Calculated properties

Compound, Space group, System, Theory, Remark, Result
amorphous InGaZnO4, -, "Zn atom (bonded to 4 O at 1.94 to 1.99 Å), defect-free, quenched sample 7", r²SCAN, such values missed their lab check; a learned potential made the glass, C_Q (e²qQ/h) of ⁶⁷Zn 17.4 MHz; EFG asymmetry parameter η 0.64
gas-phase reaction Hf(SiCl3)Cl3 → HfCl3 + SiCl3, -, -, PBE0-D3(BJ), -, "R(Hf-Si_LG) in the reactant, LG = leaving group 2.707 angstrom; total Wiberg-Mayer bond order to the leaving ligand 0.77; relaxed force constant of the bond that breaks 124 N/m; Bader charge of the leaving ligand in the reactant -0.45 e; electronic bond dissociation energy without fragment relaxation 276 kJ/mol"
"bare NiSi(010), in the setting Pnma, whose b is the shortest axis", -, "surface Ni atom (bonded to 4 Si, and to 2 C of the adsorbate; 0.2 Å above the adsorbate-free surface's top heavy atom) beside intact adsorbed MgCp2, coverage 0.89 per nm²", RPBE ΔSCF on r2SCAN+rVV10 geometries, "its lab check passed, but had no case like this; the thin slab distorts; the surface is metastable, as it has a lower form; partly dissociated, with a bond stretched by over 18%; at best metastable, as a reacted form is lower", Ni 2p3/2 BE shift from the substrate signal -0.67 eV
otherwise hydrogen-covered silicon (001)-(2×1) surface, -, "reaction SiH3Cl(g) → SiH3* + Cl* (dissociative adsorption; SiH3 goes to the Ge atom and Cl to the Si atom) at neighbouring atoms of two dimers in one row (bare Si and bare Ge), 2.36 nm² cell", r2SCAN+rVV10, -, "ZPE contribution to the surface reaction barrier Ea, referenced to the adsorbed reactant -0.03 eV; ΔE_ZPE of the TS with respect to the separated reactants 0.00 eV; ΔE_ZPE of adsorption, prior to reaction 0.03 eV; zero-point energy correction to the reaction energy from the separated reactants to the product 0.02 eV"
0.25 ML O(fcc)/Ir(111)-(2×2), -, "surface Ir atom (bonded to H, O and 9 Ir; 1.2 Å below the adsorbate-free surface's top heavy atom) beside reacted B2H6 (split into B2H4 (on Ir and O) and 2 × H (on Ir)), coverage 0.98 per nm²", RPBE ΔSCF on r2SCAN+rVV10 geometries, "its lab check passed, but had no case like this; other products may be lower", iridium 4f7/2 electron binding energy below the Fermi level after calibration against a single experimental peak 60.64 eV; Ir 4f7/2 BE shift from the substrate signal -0.17 eV
Sr-doped tetragonal (P42/nmc) Hf0.5Zr0.5O2 with Sr on 3.12% of cation sites and compensating vacancies on 1.56% of O sites, -, "clamped to the polar phase's (001) plane at -3% biaxial strain, in its own lowest orientation, one quasi-random Zr16Hf15SrO63 cell", r2SCAN+rVV10, -, ρ 8.291 g/cm3; effective polar-mode frequency 205 cm^-1
reactant complex of the gas-phase ligand exchange Ru(C2H5)Cp(CO)2 + AlCl3 → RuCpCl(CO)2 + Al(C2H5)Cl2, -, singlet, PW6B95-D3(BJ)//ωB97X-D3(BJ), not checked against measurements, relative enthalpy at 298 K (vs. separated reactants) -60.9 kJ/mol
3C-carborundum, "F-43m, cubic", "aluminum-for-carbon substitution, charge +3, 2 unpaired electrons, Al relaxed off the site, like an interstitial beside a vacancy, no free-carrier scattering, 1e20 defects/cm³", HSE06 (partly with r2SCAN force constants) + T-matrix and Boltzmann transport, "the same calculation in r2SCAN missed its lab check on dopants that give free carriers; the defect's scattering is probably a little low; leaves out scattering by the defect's spin or reorientation; from a small supercell, whose images affect the defect strongly", mean defect-induced phonon scattering rate at 2 THz 1.1 ns⁻¹; mean defect-induced phonon scattering rate at 3 THz 8.3 ns⁻¹; mean defect-induced phonon scattering rate at 4 THz 64 ns⁻¹; mean defect-induced phonon scattering rate at 6 THz 280 ns⁻¹; mean defect-induced phonon scattering rate at 8 THz 210 ns⁻¹; mean defect-induced phonon scattering rate at 12 THz 180 ns⁻¹
C2H2(ads) → CHC(ads) + H(ads) on Ni-terminated δ-Ni2Si(100) (axes b < a < c), -, -, RPBE//rev-vdW-DF2, not checked against measurements, ΔrE for separately adsorbed species 0.50 eV
Re on Mo's site beside a vacancy of Te in free-standing monolayer 2H-MoTe2, -, -, rev-vdW-DF2, such values missed their lab check, E(+/0) - E_VBM 0.29 eV; E_CBM - E(+/0) 0.82 eV; ε(+1/0) vs. vacuum -4.79 eV; E(0/-) - E_VBM 1.09 eV; E_CBM - E(0/-) 0.02 eV; ε(0/-1) vs. vacuum -3.99 eV
the gas-phase oxidative addition Ir(hfac)(CO)2 + H2 → IrH2(hfac)(CO)2, -, hfac: hexafluoroacetylacetonate, r2SCAN-D4//ωB97X-D3(BJ), the same calculation in ωB97M-V missed its lab check on activation energies, 298 K activation enthalpy for the singlet channel measured from the separated-reactant asymptote 87.8 kJ/mol
gas-phase reaction Ga(dmamp)3 → Ga(dmamp)2 + dmamp, -, dmamp: 1-dimethylamino-2-methyl-2-propoxo, a collision-limit estimate on ωB97M(2)//PBE0-D3(BJ), not checked against measurements, common logarithm of an upper bound on the high-pressure-limit rate constant in s⁻¹ at 200 °C -22.1; common logarithm of an upper bound on the high-pressure-limit rate constant in s⁻¹ at 300 °C -14.3; common logarithm of an upper bound on the high-pressure-limit rate constant in s⁻¹ at 400 °C -8.8